DFT results

We ran r2SCAN+rVV10 on the (0001) surface of InSnF3 (space group P-3) (against: Si) and found that its semilocal IP is 5.40 eV and its EA (semi-local DFT) is 2.84 eV. When the HgGa$_{2}$SeS$_{3}$(201) surface (space group P1) is calculated with r2SCAN+rVV10, the semilocal IP is 6.82 eV and the EA (semi-local DFT) is 4.90 eV.